Compound  Symmetry  Case  Theory  Remark  Result
Zr₂Al₃  Fdd2  at the r2SCAN equilibrium geometry, lattice constants ordered c < a < b  LAK + Boltzmann transport with a constant mean free path  the same calculation in r2SCAN missed its lab check; so anisotropic that a polycrystal's value can lie far from the mean  ordinary weak-field Hall coefficient at 295 K (negative if electron-like) (field along a) 4.44 ×10⁻¹⁰ m³/C; ordinary weak-field Hall coefficient at 295 K (negative if electron-like) (field along b) 2.46 ×10⁻¹⁰ m³/C; ordinary weak-field Hall coefficient at 295 K (negative if electron-like) (field along c) 6.51 ×10⁻¹⁰ m³/C; ordinary weak-field Hall coefficient at 295 K (negative if electron-like) (averaged over directions) 4.47 ×10⁻¹⁰ m³/C
LuNiBC  P4/nmm  relaxed using the r2SCAN functional  LAK + Boltzmann transport with a constant mean free path  the same calculation in r2SCAN missed its lab check; a component's sign depends on the scattering that is assumed  ordinary weak-field Hall coefficient at 295 K (negative if electron-like) (field along a) -7.49 ×10⁻¹⁰ m³/C; ordinary weak-field Hall coefficient at 295 K (negative if electron-like) (field along c) 2.45 ×10⁻¹⁰ m³/C; ordinary weak-field Hall coefficient at 295 K (negative if electron-like) (averaged over directions) -4.18 ×10⁻¹⁰ m³/C
CaHg₂  P6/mmm  relaxed using the r2SCAN functional  PBEsol + Boltzmann transport with a constant mean free path  the same calculation in r2SCAN missed its lab check  ordinary weak-field Hall coefficient at 295 K (negative if electron-like) (field along a) -0.346 ×10⁻¹⁰ m³/C; ordinary weak-field Hall coefficient at 295 K (negative if electron-like) (field along c) 8.18 ×10⁻¹⁰ m³/C; ordinary weak-field Hall coefficient at 295 K (negative if electron-like) (averaged over directions) 2.50 ×10⁻¹⁰ m³/C
Pt5AlP  P4/mmm  r2SCAN structure  LAK + Boltzmann transport with a constant relaxation time  the same calculation in r2SCAN missed its lab check on Hall coefficients for a constant mean free path; a component's sign depends on the scattering that is assumed  ordinary weak-field Hall coefficient at 295 K (negative if electron-like) (field along a) 12.1 ×10⁻¹⁰ m³/C; ordinary weak-field Hall coefficient at 295 K (negative if electron-like) (field along c) 7.42 ×10⁻¹⁰ m³/C; ordinary weak-field Hall coefficient at 295 K (negative if electron-like) (averaged over directions) 10.6 ×10⁻¹⁰ m³/C
Nb₃Se₄  P6₃/m  relaxed using the r2SCAN functional  PBEsol + Boltzmann transport with a constant relaxation time  the same calculation in r2SCAN missed its lab check on Hall coefficients for a constant mean free path; the mean Hall coefficient's sign depends on the scattering that is assumed; so anisotropic that a polycrystal's value can lie far from the mean  ordinary weak-field Hall coefficient at 295 K (negative if electron-like) (field along a) -15.6 ×10⁻¹⁰ m³/C; ordinary weak-field Hall coefficient at 295 K (negative if electron-like) (field along c) 9.75 ×10⁻¹⁰ m³/C; ordinary weak-field Hall coefficient at 295 K (negative if electron-like) (averaged over directions) -7.15 ×10⁻¹⁰ m³/C
NaHg2  P6/mmm  r2SCAN structure  PBEsol + Boltzmann transport with a constant relaxation time  the same calculation in r2SCAN missed its lab check on Hall coefficients for a constant mean free path; the lattice has imaginary phonons at 295 K in one or more functionals; a component's sign depends on the scattering that is assumed  ordinary weak-field Hall coefficient at 295 K (negative if electron-like) (field along a) -0.673 ×10⁻¹⁰ m³/C; ordinary weak-field Hall coefficient at 295 K (negative if electron-like) (field along c) -0.161 ×10⁻¹⁰ m³/C; ordinary weak-field Hall coefficient at 295 K (negative if electron-like) (averaged over directions) -0.502 ×10⁻¹⁰ m³/C
A15 V3As  Pm-3n  r2SCAN structure  r2SCAN + Boltzmann transport with a constant mean free path  this method missed its lab check  ordinary weak-field Hall coefficient at 295 K (negative if electron-like) 7.28 ×10⁻¹⁰ m³/C
ZrSn₂  Fddd  structure optimized with r2SCAN, axes chosen so that c > b > a  r2SCAN + Boltzmann transport with a constant relaxation time  this method missed its lab check on Hall coefficients for a constant mean free path; the mean Hall coefficient's sign depends on the scattering that is assumed  ordinary weak-field Hall coefficient at 295 K (negative if electron-like) (field along a) -1.09 ×10⁻¹⁰ m³/C; ordinary weak-field Hall coefficient at 295 K (negative if electron-like) (field along b) -1.62 ×10⁻¹⁰ m³/C; ordinary weak-field Hall coefficient at 295 K (negative if electron-like) (field along c) -1.79 ×10⁻¹⁰ m³/C; ordinary weak-field Hall coefficient at 295 K (negative if electron-like) (averaged over directions) -1.50 ×10⁻¹⁰ m³/C
YNiP  P63/mmc  r2SCAN structure  HSE06 + Boltzmann transport with a constant mean free path  the same calculation in r2SCAN missed its lab check  ordinary weak-field Hall coefficient at 295 K (negative if electron-like) (field along a) -3.33 ×10⁻¹⁰ m³/C; ordinary weak-field Hall coefficient at 295 K (negative if electron-like) (field along c) 7.26 ×10⁻¹⁰ m³/C; ordinary weak-field Hall coefficient at 295 K (negative if electron-like) (averaged over directions) 0.203 ×10⁻¹⁰ m³/C
PtTe  R3̄m  relaxed using the r2SCAN functional  r2SCAN with spin–orbit coupling + Boltzmann transport with a constant relaxation time  the same calculation in r2SCAN missed its lab check on Hall coefficients for a constant mean free path; without dispersion, so weakly bound layers or chains may lie too far apart  ordinary weak-field Hall coefficient at 295 K (negative if electron-like) (field along a) 1.72 ×10⁻¹⁰ m³/C; ordinary weak-field Hall coefficient at 295 K (negative if electron-like) (field along c) 2.19 ×10⁻¹⁰ m³/C; ordinary weak-field Hall coefficient at 295 K (negative if electron-like) (averaged over directions) 1.87 ×10⁻¹⁰ m³/C
La₂Ir₃Ge₅  Ibam  at the r2SCAN equilibrium geometry, lattice constants ordered c < a < b  PBEsol + Boltzmann transport with a constant relaxation time  the same calculation in r2SCAN missed its lab check on Hall coefficients for a constant mean free path  ordinary weak-field Hall coefficient at 295 K (negative if electron-like) (field along a) 4.53 ×10⁻¹⁰ m³/C; ordinary weak-field Hall coefficient at 295 K (negative if electron-like) (field along b) 1.42 ×10⁻¹⁰ m³/C; ordinary weak-field Hall coefficient at 295 K (negative if electron-like) (field along c) 14.6 ×10⁻¹⁰ m³/C; ordinary weak-field Hall coefficient at 295 K (negative if electron-like) (averaged over directions) 6.84 ×10⁻¹⁰ m³/C
Zr₅ZnSb₃  P6₃/mcm  relaxed using the r2SCAN functional  LAK + Boltzmann transport with a constant relaxation time  the same calculation in r2SCAN missed its lab check on Hall coefficients for a constant mean free path  ordinary weak-field Hall coefficient at 295 K (negative if electron-like) (field along a) 9.12 ×10⁻¹⁰ m³/C; ordinary weak-field Hall coefficient at 295 K (negative if electron-like) (field along c) -25.8 ×10⁻¹⁰ m³/C; ordinary weak-field Hall coefficient at 295 K (negative if electron-like) (averaged over directions) -2.52 ×10⁻¹⁰ m³/C
Re3Ge7  Cmcm  r2SCAN structure, axes a < b < c  r2SCAN with spin–orbit coupling + Boltzmann transport with a constant relaxation time  the same calculation in r2SCAN missed its lab check on Hall coefficients for a constant mean free path; so anisotropic that a polycrystal's value can lie far from the mean  ordinary weak-field Hall coefficient at 295 K (negative if electron-like) (field along a) -52.7 ×10⁻¹⁰ m³/C; ordinary weak-field Hall coefficient at 295 K (negative if electron-like) (field along b) -14.2 ×10⁻¹⁰ m³/C; ordinary weak-field Hall coefficient at 295 K (negative if electron-like) (field along c) -6.30 ×10⁻¹⁰ m³/C; ordinary weak-field Hall coefficient at 295 K (negative if electron-like) (averaged over directions) -24.4 ×10⁻¹⁰ m³/C
Mg₂Ir₅AlB₂  P4/mbm  relaxed using the r2SCAN functional  HSE06 + Boltzmann transport with a constant relaxation time  the same calculation in r2SCAN missed its lab check on Hall coefficients for a constant mean free path; a component's sign depends on the scattering that is assumed; so anisotropic that a polycrystal's value can lie far from the mean  ordinary weak-field Hall coefficient at 295 K (negative if electron-like) (field along a) 2.93 ×10⁻¹⁰ m³/C; ordinary weak-field Hall coefficient at 295 K (negative if electron-like) (field along c) 5.13 ×10⁻¹⁰ m³/C; ordinary weak-field Hall coefficient at 295 K (negative if electron-like) (averaged over directions) 3.67 ×10⁻¹⁰ m³/C
Lu5Tl3  P63/mcm  r2SCAN structure  HSE06 + Boltzmann transport with a constant mean free path  the same calculation in r2SCAN missed its lab check; the mean Hall coefficient's sign depends on the scattering that is assumed  ordinary weak-field Hall coefficient at 295 K (negative if electron-like) (field along a) 3.36 ×10⁻¹⁰ m³/C; ordinary weak-field Hall coefficient at 295 K (negative if electron-like) (field along c) -6.12 ×10⁻¹⁰ m³/C; ordinary weak-field Hall coefficient at 295 K (negative if electron-like) (averaged over directions) 0.198 ×10⁻¹⁰ m³/C
Nb₃Be₂  P4/mbm  relaxed using the r2SCAN functional  r2SCAN with spin–orbit coupling + Boltzmann transport with a constant relaxation time  the same calculation in r2SCAN missed its lab check on Hall coefficients for a constant mean free path  ordinary weak-field Hall coefficient at 295 K (negative if electron-like) (field along a) 1.43 ×10⁻¹⁰ m³/C; ordinary weak-field Hall coefficient at 295 K (negative if electron-like) (field along c) 2.56 ×10⁻¹⁰ m³/C; ordinary weak-field Hall coefficient at 295 K (negative if electron-like) (averaged over directions) 1.81 ×10⁻¹⁰ m³/C
YPd₃S₄  Pm3̄n  relaxed using the r2SCAN functional  PBEsol + Boltzmann transport with a constant relaxation time  the same calculation in r2SCAN missed its lab check on Hall coefficients for a constant mean free path; the mean Hall coefficient's sign depends on the scattering that is assumed  ordinary weak-field Hall coefficient at 295 K (negative if electron-like) -9.10 ×10⁻¹⁰ m³/C
LuHCl  R3̄m  relaxed using the r2SCAN functional  PBEsol + Boltzmann transport with a constant relaxation time  the same calculation in r2SCAN missed its lab check on Hall coefficients for a constant mean free path; without dispersion, so weakly bound layers or chains may lie too far apart; a component's sign depends on the scattering that is assumed; so anisotropic that a polycrystal's value can lie far from the mean; numerically unsure, as it hardly conducts in one direction  ordinary weak-field Hall coefficient at 295 K (negative if electron-like) (field along a) -33.9 ×10⁻¹⁰ m³/C; ordinary weak-field Hall coefficient at 295 K (negative if electron-like) (field along c) 30.8 ×10⁻¹⁰ m³/C; ordinary weak-field Hall coefficient at 295 K (negative if electron-like) (averaged over directions) -12.3 ×10⁻¹⁰ m³/C
Bi2PdO4  I4cm  r2SCAN structure  LAK + Boltzmann transport with a constant mean free path  the same calculation in r2SCAN missed its lab check; it has a gap, or nearly one, in some functional, so may be no metal  ordinary weak-field Hall coefficient at 295 K (negative if electron-like) (field along a) 9.45 ×10⁻¹⁰ m³/C; ordinary weak-field Hall coefficient at 295 K (negative if electron-like) (field along c) -74.0 ×10⁻¹⁰ m³/C; ordinary weak-field Hall coefficient at 295 K (negative if electron-like) (averaged over directions) -18.4 ×10⁻¹⁰ m³/C
YNi₂Al₃  P6/mmm  relaxed using the r2SCAN functional  PBEsol + Boltzmann transport with a constant relaxation time  the same calculation in r2SCAN missed its lab check on Hall coefficients for a constant mean free path; the mean Hall coefficient's sign depends on the scattering that is assumed  ordinary weak-field Hall coefficient at 295 K (negative if electron-like) (field along a) 3.43 ×10⁻¹⁰ m³/C; ordinary weak-field Hall coefficient at 295 K (negative if electron-like) (field along c) 0.598 ×10⁻¹⁰ m³/C; ordinary weak-field Hall coefficient at 295 K (negative if electron-like) (averaged over directions) 2.49 ×10⁻¹⁰ m³/C
LuAuIn  P6̄2m  relaxed using the r2SCAN functional  HSE06 + Boltzmann transport with a constant mean free path  the same calculation in r2SCAN missed its lab check; so anisotropic that a polycrystal's value can lie far from the mean  ordinary weak-field Hall coefficient at 295 K (negative if electron-like) (field along a) 2.77 ×10⁻¹⁰ m³/C; ordinary weak-field Hall coefficient at 295 K (negative if electron-like) (field along c) 56.0 ×10⁻¹⁰ m³/C; ordinary weak-field Hall coefficient at 295 K (negative if electron-like) (averaged over directions) 20.5 ×10⁻¹⁰ m³/C
ScAu  Pm-3m  -  RPBE + Boltzmann transport with electron-phonon scattering  the same calculation in r2SCAN missed its lab check on Hall coefficients for a constant mean free path; the lattice has imaginary phonons at 295 K in one or more functionals  ordinary weak-field Hall coefficient at 295 K (negative if electron-like) 0.761 ×10⁻¹⁰ m³/C; phonon-limited Hall mobility at 295 K 2.2 cm²/(V s)
HfCo2Si2  I4/mmm  -  r2SCAN + Boltzmann transport with electron-phonon scattering  this method missed its lab check on Hall coefficients for a constant mean free path  ordinary weak-field Hall coefficient at 295 K (negative if electron-like) (field along a) 1.78 ×10⁻¹⁰ m³/C; ordinary weak-field Hall coefficient at 295 K (negative if electron-like) (field along c) 2.34 ×10⁻¹⁰ m³/C; ordinary weak-field Hall coefficient at 295 K (negative if electron-like) (averaged over directions) 1.97 ×10⁻¹⁰ m³/C; phonon-limited Hall mobility at 295 K (from the means over directions) 16 cm²/(V s)
Ta3Ge  I-4  r2SCAN structure  LAK + Boltzmann transport with a constant mean free path  the same calculation in r2SCAN missed its lab check  ordinary weak-field Hall coefficient at 295 K (negative if electron-like) (field along a) 15.0 ×10⁻¹⁰ m³/C; ordinary weak-field Hall coefficient at 295 K (negative if electron-like) (field along c) -3.68 ×10⁻¹⁰ m³/C; ordinary weak-field Hall coefficient at 295 K (negative if electron-like) (averaged over directions) 8.79 ×10⁻¹⁰ m³/C
α-Hf  -  -  r2SCAN + Boltzmann transport with electron-phonon scattering  this method missed its lab check on Hall coefficients for a constant mean free path  ordinary weak-field Hall coefficient at 295 K (negative if electron-like) (field along a) -2.24 ×10⁻¹⁰ m³/C; ordinary weak-field Hall coefficient at 295 K (negative if electron-like) (field along c) 0.186 ×10⁻¹⁰ m³/C; ordinary weak-field Hall coefficient at 295 K (negative if electron-like) (averaged over directions) -1.43 ×10⁻¹⁰ m³/C; phonon-limited Hall mobility at 295 K (from the means over directions) 5.3 cm²/(V s)
MgOs₃B₄  Cmcm  DFT-r2SCAN optimised structure, a0 < c0 < b0  r2SCAN + Boltzmann transport with a constant relaxation time  this method missed its lab check on Hall coefficients for a constant mean free path; so anisotropic that a polycrystal's value can lie far from the mean  ordinary weak-field Hall coefficient at 295 K (negative if electron-like) (field along a) -3.23 ×10⁻¹⁰ m³/C; ordinary weak-field Hall coefficient at 295 K (negative if electron-like) (field along b) 1.89 ×10⁻¹⁰ m³/C; ordinary weak-field Hall coefficient at 295 K (negative if electron-like) (field along c) -3.22 ×10⁻¹⁰ m³/C; ordinary weak-field Hall coefficient at 295 K (negative if electron-like) (averaged over directions) -1.52 ×10⁻¹⁰ m³/C
Sc₃GaC  Pm3̄m  -  r2SCAN + Boltzmann transport with electron-phonon scattering  this method missed its lab check on Hall coefficients for a constant mean free path; its Fermi surface is small, so slight doping could change this greatly  ordinary weak-field Hall coefficient at 295 K (negative if electron-like) -107 ×10⁻¹⁰ m³/C; phonon-limited Hall mobility at 295 K 260 cm²/(V s)
LaNiAsO  P4/nmm  relaxed using the r2SCAN functional  LAK + Boltzmann transport with a constant mean free path  the same calculation in r2SCAN missed its lab check; the mean Hall coefficient's sign depends on the scattering that is assumed; so anisotropic that a polycrystal's value can lie far from the mean; numerically unsure, as it hardly conducts in one direction  ordinary weak-field Hall coefficient at 295 K (negative if electron-like) (field along a) 0.859 ×10⁻¹⁰ m³/C; ordinary weak-field Hall coefficient at 295 K (negative if electron-like) (field along c) -0.978 ×10⁻¹⁰ m³/C; ordinary weak-field Hall coefficient at 295 K (negative if electron-like) (averaged over directions) 0.246 ×10⁻¹⁰ m³/C
Y3Cu4Sn4  Immm  r2SCAN structure, axes a < b < c  r2SCAN with spin–orbit coupling + Boltzmann transport with a constant mean free path  the same calculation in r2SCAN missed its lab check; so anisotropic that a polycrystal's value can lie far from the mean  ordinary weak-field Hall coefficient at 295 K (negative if electron-like) (field along a) 6.62 ×10⁻¹⁰ m³/C; ordinary weak-field Hall coefficient at 295 K (negative if electron-like) (field along b) 10.9 ×10⁻¹⁰ m³/C; ordinary weak-field Hall coefficient at 295 K (negative if electron-like) (field along c) 15.4 ×10⁻¹⁰ m³/C; ordinary weak-field Hall coefficient at 295 K (negative if electron-like) (averaged over directions) 10.9 ×10⁻¹⁰ m³/C
hexagonal ZrP  -  relaxed using the r2SCAN functional  HSE06 + Boltzmann transport with a constant mean free path  the same calculation in r2SCAN missed its lab check  ordinary weak-field Hall coefficient at 295 K (negative if electron-like) (field along a) -13.4 ×10⁻¹⁰ m³/C; ordinary weak-field Hall coefficient at 295 K (negative if electron-like) (field along c) -6.02 ×10⁻¹⁰ m³/C; ordinary weak-field Hall coefficient at 295 K (negative if electron-like) (averaged over directions) -10.9 ×10⁻¹⁰ m³/C
SrTl₂  P6₃/mmc  relaxed using the r2SCAN functional  r2SCAN with spin–orbit coupling + Boltzmann transport with a constant relaxation time  the same calculation in r2SCAN missed its lab check on Hall coefficients for a constant mean free path  ordinary weak-field Hall coefficient at 295 K (negative if electron-like) (field along a) -47.0 ×10⁻¹⁰ m³/C; ordinary weak-field Hall coefficient at 295 K (negative if electron-like) (field along c) -37.2 ×10⁻¹⁰ m³/C; ordinary weak-field Hall coefficient at 295 K (negative if electron-like) (averaged over directions) -43.7 ×10⁻¹⁰ m³/C
ZrRu₃C  Pm3̄m  relaxed using the r2SCAN functional  r2SCAN + Boltzmann transport with a constant mean free path  this method missed its lab check; the mean Hall coefficient's sign depends on the scattering that is assumed; the bands' parts of the mean Hall coefficient nearly cancel, so unequal scattering could change even its sign  ordinary weak-field Hall coefficient at 295 K (negative if electron-like) -0.242 ×10⁻¹⁰ m³/C